At the r2SCAN+rVV10 level, a surface Mo atom (bonded to 10 Mo, and to C and O of the adsorbate; level with the adsorbate-free surface's top heavy atom; one of 6 alike) beside the adsorbed product of the step Mo(CO)6 → Mo(CO)5* + CO* on adsorbate-free Mo (110) facet (surface coverage 0.89 nm⁻²) (remark: the product may have lower forms) shows a Mo-Mo bond length (min) of 2.63 Å, a max. Mo-Mo bond distance of 3.19 Å, a length of the Mo-C bond to the adsorbed species of 2.34 Å and a length of the Mo-O bond to the adsorbed species of 2.34 Å.